First-principles data

DFT-PBEsol run on CoSi2 (cobalt disilicide) (space group Fm-3m), added Ar atom, having taken the site of one Co, which it pushed off (remark: not checked against measurements; may not be converged with the cell's size; probably only metastable against splitting into two defects) finished: formation energy relative to that of Ar's most stable site (extreme Co-rich limit, where a native defect costs no energy) = 0.13 eV, formation energy relative to that of Ar's most stable site (extreme Si-rich limit, where a native defect costs no energy) = 0.99 eV, formation energy relative to that of Ar's most stable site (chemical potentials midway between their two extremes) = 0.56 eV